When InGaAlAs3 in Pmm2 is calculated with GGA-PBEsol, the atomic volume is 24.5 A^3/atom. When ScNbO4 in P-4m2 is calculated with MACE-MPA-0 (machine-learned potential), the atomic volume is 10.9 A^3/atom.